Simulation summary

At the HSE06 ΔSCF on r2SCAN+rVV10 geometries level, a C atom (in a molecule with no bond to the surface; bonded to H, 2 C and Hf; one of 8 alike) of intact adsorbed Hf(MeCp)2Me(OMe) on α-cristobalite SiO2(101) with 4.9 single silanols per nm² (coverage 0.61 per nm²) (remark: not checked against measurements) shows a core-level C 1s binding-energy shift (relative to C bonded to H, 2 C and Hf in gaseous Hf(MeCp)2Me(OMe), a mean over 8 such atoms) of 0.18 eV. At the r2SCAN+rVV10 on rescaled r2SCAN geometries level, He bound to the Ru vacancy in tetragonal Al3Ru2 (#139) (He coordination: 9 Al + 5 Ru) (remark: not checked against measurements) shows a binding energy of interstitial He to the vacancy (positive if they attract, without zero-point energy) of 2.79 eV and a binding energy of interstitial He to the vacancy (positive if they attract, with zero-point energy from r2SCAN) of 2.80 eV. At the PBE0-D3(BJ)//ωB97X-D3(BJ) level, the gas-phase ion-pair formation e⁻ + Cr(CO)5(CNMe) → Cr(CO)5⁺ + CNMe⁻ (as loosely held pieces) + e⁻ (CNMe: methyl isocyanide) (remark: not checked against measurements; the double hybrid and the other functionals disagree; a ground state's spin is unsure) shows a thermochemical threshold energy at 0 K of 10.33 eV. At the PBEsol level, the antipolar Pbca phase of ZrO2 with La and V substituted on 6.25% and 6.25% of the cation sites, respectively (stress-free, Zr28La2V2O64 SQS supercell, one configuration) (remark: not checked against measurements) shows an energy relative to the monoclinic phase of 41.9 meV per formula unit. According to harmonic transition-state theory on RPBE//rev-vdW-DF2, the reaction TaHCp2(NH)* → TaHCp2* + NH* on N-terminated ε-TaN(10-11) has a log10 of the forward rate constant in s⁻¹ (200 °C) of 6.8, a log10 of the forward rate constant in s⁻¹ (300 °C) of 7.9 and a log10 of the forward rate constant in s⁻¹ (400 °C) of 8.7. At the harmonic transition-state theory on optB88-vdW//rev-vdW-DF2 level, HCOOH* → COOH* + H* on Rh(211) already carrying 5.6 × 10¹⁴ Cl adatoms/cm² (simulation cell of 1.07 nm² in the surface plane) (remark: the same calculation in rev-vdW-DF2 missed its lab check on clean surfaces' barriers; the barrier may be too high, as the path starts above the reactants' lowest state) shows a log10 of the forward rate constant in s⁻¹ (200 °C) of 5.5, a log10 of the forward rate constant in s⁻¹ (300 °C) of 6.6 and a log10 of the forward rate constant in s⁻¹ (400 °C) of 7.4. At the HSE06 on r2SCAN geometries level, a Ga atom (bonded to 4 O and 1 H; to 4 O without the defect; 1.85 Å from the defect) at an O vacancy with one H 2.7 Å away (charge -1; as H on metal; the missing O was bonded to 1 In, 1 Ga and 1 Zn; the metals nearest to the vacant site are In at 1.3 Å, Ga at 1.6 Å, Zn at 2.7 Å, In at 3.1 Å and Ga at 3.4 Å) in InGaZnO4 (amorphous, quench rate = 270 K/ps) (remark: such values missed their lab check; a learned potential made the glass; metals trap two of the electrons, and in HSE06 such forms are almost never as stable as charge +1) shows a quadrupole coupling C_Q of ⁷¹Ga of 17.1 MHz. At the HSE06 + one-dimensional multiphonon theory level, Ta on Al's site in alpha-Al2O3 (R-3c) (net spin 1 μB at charge -3 and 0 μB at charge -4, in a metastable form at charge -3) (remark: one charge is never the lowest (negative U); an unsure charge correction; other routes probably dominate; the repulsion is overstated; such values missed their lab check badly, and real capture can be far faster) shows a direct multiphonon capture cross-section at 300 K (electron capture at charge -3) of 5.1e-23 cm², a direct multiphonon capture cross-section at 150 K (electron capture at charge -3) of 1.6e-24 cm², a direct multiphonon capture cross-section at 450 K (electron capture at charge -3) of 2.4e-22 cm², a direct multiphonon capture coefficient at 300 K (electron capture at charge -3) of 9.6e-16 cm³/s and an activation energy of the capture cross-section near 300 K (electron capture at charge -3) of 0.11 eV. At the PBEsol level, substitutional C_O in the TiN(001)-electrode/a-HfO2/TiN(001)-electrode stack (interface 1, 2.3 Å from the electrode's outermost plane, site bonded to 2 Hf and 1 Ti, 8.6×10¹³ /cm²) (remark: one site in one model; includes another atom's leaving its site) shows a number of Bader electrons that the electrode gains from the defect of -0.73 and a Bader charge of the C atom of -1.74 e. At the r2SCAN+rVV10 level, the reaction O-H* + InMe2(dmp) → O-InMe(dmp)* + CH4 (first ligand exchange; dmp = 3-dimethylaminopropyl) on hydroxylated cubic bixbyite In2O3(111) with 3.4 bridging OH groups per nm² (1.78 nm² slab cell) shows a zero-point correction to the activation barrier (from the adsorbed state) of -0.13 eV, a zero-point correction to the transition-state energy (relative to the separated reactants) of -0.12 eV and a zero-point correction to the reaction energy (from the separated reactants to the separated products) of -0.04 eV. According to one-shot HSE06 on r2SCAN+rVV10 orbitals and geometries, an unsupported 8-cation-layer (011) slab cleaved from ferroelectric o-Hf0.5Zr0.5O2 (Pca21) (polar axis: c, ordering: alternate Hf and Zr planes, adsorbates per 37 Å²: 1 OH⁻ on positive face, 1 H⁺ on negative face) (remark: not checked against measurements; the bare film is only metastable) has an energy change from the bare film (per pair of charges put on the faces, taking up H2O, negative if favorable) of -2.592 eV. At the rev-vdW-DF2 on r2SCAN+rVV10 geometries level, lone yttrium atom on a free-standing one-layer h-BN membrane with a 21.8° pentagon/heptagon tilt grain boundary of the N-N bonded type (remark: not checked against measurements; a trap on the path costs more to leave; from below, a trap on the path costs more to leave; the highest hop lies on one face, not in the crossing) shows a barrier to pass through the sheet from where it lands (from above) of 0.40 eV and a barrier to pass through the sheet from where it lands (from below) of 0.72 eV. According to r2SCAN, Mg_Al–Ge_Al in aluminium nitride (in the q = 0 charge state) (remark: such values missed their lab check) has an initial-state N 1s binding-energy shift from the perfect crystal (one atom 3.4 Å from the defect's centre, the lower in value of 2 sorts there) of -0.80 eV and an initial-state N 1s binding-energy shift from the perfect crystal (one atom 3.4 Å from the defect's centre, the higher in value of 2 sorts there) of 0.02 eV. According to LAK with a full core hole on r2SCAN geometries, an O atom (neighbours Ga at 1.87 Å (which has 4 O), Ga at 1.87 Å (4 O), Ga at 2.07 Å (3 O); 3.14 Å from the defect) at an O vacancy (charge 0; the missing O was bonded to 3 Ga; nearest metals Ga at 1.4 Å, Ga at 1.5 Å, Ga at 2.8 Å, Ga at 3.4 Å and Ga at 3.6 Å) in a-GaZnO (Ga:Zn = 2:1) (1 eV line broadening, absolute energy scale set by the measured peak of ZnO) (remark: such values missed their lab check; a learned potential made the glass; includes a lasting rearrangement of the glass) has an onset of the O K-edge absorption (where the cross-section reaches 0.25 Mb) of 532.37 eV, a centroid of the O K-edge absorption (over 528 to 548 eV) of 538.33 eV and a peak energy of the O K-edge absorption (the only peak) of 534.0 eV. At the r2SCAN level, a Ga atom (bonded to 4 O; 2.63 Å from the defect) at an O vacancy with one H 3.2 Å away (charge -1; as H on metal; the missing O was bonded to 1 In and 2 Ga; the metals nearest to the vacant site are In at 1.7 Å, Ga at 1.7 Å, Ga at 2.2 Å, Ga at 2.6 Å and Ga at 3.5 Å) in amorphous In-Ga oxide (In:Ga = 1:1) (remark: such values missed their lab check; a learned potential made the glass; metals trap two of the electrons, and in HSE06 such forms are almost never as stable as charge +1; includes a lasting rearrangement of the glass) shows a quadrupole coupling C_Q of ⁷¹Ga of -15.1 MHz and a field-gradient asymmetry η of 0.75. According to r2SCAN+rVV10, a Pd cluster of 3 atoms on the Si(111) surface, each top Si site bearing a single CH3 (best structure from the search, no reaction with the substrate) (remark: this method missed its lab check; may include a change of the surface itself; an atom lies within the surface; includes the cost of raising sunken adatoms to the surface; includes a change of depth between the clusters; rests on an intact structure that is metastable against reacting with the surface) has an energy to detach one atom as an isolated adatom of -4.80 eV. At the r2SCAN level, W on Si's site in HfSiO4 (I41/amd) shows a Bader charge of the W atom (defect charge +2) of 3.00 e, a Bader charge of the W atom (defect charge +1) of 2.64 e, a Bader charge of the W atom (defect charge 0) of 2.29 e, a Bader charge of the W atom (defect charge -1) of 1.88 e, a Bader charge of the W atom (defect charge -3) of 1.55 e and a Bader charge of the W atom (defect charge -4) of 1.26 e. According to r2SCAN on r2SCAN+rVV10 geometries, a Mo atom (bonded to 5 Cl, and to Si and Co of the surface) of intact adsorbed MoCl5 on clean Si-Co-Si trilayer-terminated CoSi2(111) (surface coverage 0.91 nm⁻²) (remark: at best metastable, as a reacted form is lower) has a Bader charge of Mo (ground state) of 1.44 e, a Bader charge of Mo (with the core hole, counting its charge) of 1.07 e, a local spin moment of Mo (ground state) of 2.17 μB, a local spin moment of Mo (with the core hole) of 1.54 μB and an adsorbate's gain of Bader electrons with the core hole (which overstates the charge transfer) of 1.16. According to r2SCAN, a Ga atom (bonded to 5 O; 3.93 Å from the defect) at an O vacancy (charge +2; the missing O was bonded to 2 In, 1 Ga and 1 Zn; nearest metals Ga at 2.1 Å, In at 2.3 Å, Zn at 2.6 Å, In at 3.1 Å and Zn at 3.3 Å) in amorphous indium gallium zinc oxide with an atomic ratio of In:Ga:Zn = 1:2:1 (remark: not checked against measurements; a learned potential made the glass; without the cell's charged background, about 0.2 eV higher per unit of positive charge; with the core hole its sign may differ) has an initial-state Ga 1s binding-energy shift (relative to its element's mean in the defect-free film) of -0.32 eV and an initial-state Ga 1s binding-energy shift (relative to the same atom without the defect) of -0.20 eV. According to PBEsol, the step along [011] on the (100) surface of Ni (Fm-3m) (unreconstructed, one layer high, from the vicinal (7 -1 1) surface with terraces 8.6 Å wide) (remark: such dipoles came out smaller than the few measured ones) has a step dipole moment per period (positive if it lowers the work function) of 0.072 D. At the r2SCAN+rVV10 level, the reaction Zr* + 4 F* + N2H4(g) → Zr vacancy + ZrF4(N2H4)(g) at a top Zr atom (originally bonded to 6 F) on β-ZrF4(100) (1.54 nm² cell) (remark: not checked against measurements) shows an overall reaction energy per atom removed of 2.34 eV. According to rev-vdW-DF2, Ni(CH3CH(CH2)NC(CH3)NCH(CH3)CH3)(iPr-amd) adsorbed on Ni/Si-terminated NiSi(010) (axes b < a < c) (iPr-amd: N,N'-diisopropylacetamidinate) (remark: the surface itself rearranges; some starts fell apart, so it may be short-lived) has a net Bader charge on the adsorbate of -1.89 e, a work function change on adsorption (one adsorbate per 1.73 nm²) of -1.50 eV and a highest harmonic wavenumber of the adsorbate of 3137 cm-1. According to r2SCAN, a Ga atom (bonded to 4 O at 1.83 to 1.89 Å) in a-GaZnO (Ga:Zn = 1:5) (sample 3, generated by quenching, no defect introduced) (remark: such values missed their lab check; a learned potential made the glass) has a quadrupole coupling C_Q of ⁷¹Ga of -12.7 MHz and a field-gradient asymmetry η of 0.38. At the optB86b-vdW on r2SCAN geometries level, interstitial Ir diffusion in orthorhombic titanium disilicide (#70) (c > b > a) (remark: not checked against measurements) shows a migration barrier (in all three dimensions) of 1.14 eV and a solution energy at the highest saddle (against bulk Ir) of 2.84 eV. At the r2SCAN+rVV10 level, an F atom (bonded to 3 La of the surface) of reacted ClF3 (split into ClF (on La) and 2 × F (on La)) on La2O3(0001) (hexagonal phase, clean surface) (surface coverage 0.83 nm⁻²) (remark: other products may be lower) shows a shortest bond length F-La (to the surface) of 2.39 Å, a longest bond length F-La (to the surface) of 2.77 Å and a height above the adsorbate-free surface's top heavy atom of 0.7 Å. At the r2SCAN+rVV10//rev-vdW-DF2 level, MoH2Cp2 adsorbed on Mo(110) precovered with 10.3 CO per nm² (simulation cell of 1.75 nm² in the surface plane) (remark: the same calculation in rev-vdW-DF2 missed its lab check on clean surfaces; an adsorbate's ring lies on the surface, and has nearly left its metal; an adsorbed state may be short-lived; it may split as it lands) shows a change in adsorption energy from the clean surface (positive if weaker) of 2.17 eV. According to r2SCAN, a Zn atom (bonded to 4 O; 3.82 Å from the defect) at interstitial H (charge +1; as a hydroxyl; nearest metals Zn at 2.4 Å, Zn at 2.6 Å, Zn at 2.8 Å, Ga at 2.9 Å and In at 3.0 Å) in amorphous indium gallium zinc oxide with an atomic ratio of In:Ga:Zn = 1:1:2 (remark: such values missed their lab check; a learned potential made the glass; includes a lasting rearrangement of the glass) has a quadrupole coupling C_Q of ⁶⁷Zn of 20.3 MHz and a field-gradient asymmetry η of 0.71. According to r2SCAN ΔSCF, an O atom (neighbours Zn at 1.92 Å (which has 4 O), Zn at 2.00 Å (5 O), In at 2.09 Å (5 O), Zn at 2.16 Å (6 O)) in a-InZnO (In:Zn = 1:1) (sample 6, generated by quenching, no defect introduced) (remark: not checked against measurements; a learned potential made the glass) has a core-level O 1s binding-energy shift (relative to its element's mean in the defect-free film) of -0.20 eV. At the BEEF-vdW + harmonic transition-state theory on rescaled rev-vdW-DF2 geometries and vibrations level, outward diffusion of S at the Si-terminated TaSi2(10-12) surface (1.0 S atoms/nm², from its most stable site up to 2.15 Å deep to that on the surface) (remark: not checked against measurements; a host atom moved far off its site; metastable, as a structure with a displaced host atom lies over 1 eV lower; a lower route may have been missed) shows a log10 of the rate constant in s⁻¹ (200 °C) of 7.5, a log10 of the rate constant in s⁻¹ (300 °C) of 8.4 and a log10 of the rate constant in s⁻¹ (400 °C) of 9.1. At the r2SCAN level, La_Ca–La_Ca in cubic calcium difluoride (#225) (lowest-energy structure taken separately for each charge) (remark: the supercell may bias an open shell's anisotropy; not checked against measurements) shows a lowest principal value of the elastic dipole (positive if it expands the crystal) (charge +1, Fermi level at the valence band top) of 10.4 eV, a middle principal value of the elastic dipole (positive if it expands the crystal) (charge +1, Fermi level at the valence band top) of 12.4 eV and a highest principal value of the elastic dipole (positive if it expands the crystal) (charge +1, Fermi level at the valence band top) of 14.3 eV. At the B2GP-PLYP-D3(BJ)//ωB97X-D3(BJ) level, the gas-phase dissociative electron attachment e⁻ + RhCp(vtms)(CO) → RhCp(vtms)⁻ (rearranged) + CO (vtms: vinyltrimethylsilane) (remark: not checked against measurements) shows a thermochemical threshold energy at 0 K of 1.03 eV. At the r2SCAN+rVV10 level, a neutral O atom on P's site in H-terminated GaP(001)-(2×2) (one hydrogen bonded to each dimer, in-plane cell area 1.18 nm²) (remark: includes a rearrangement of the surface) shows a mean length of the O atom's bonds to the host (in the third atomic layer) of 2.08 Å and a mean length of the O atom's bonds to the host (in the seventh atomic layer) of 2.12 Å.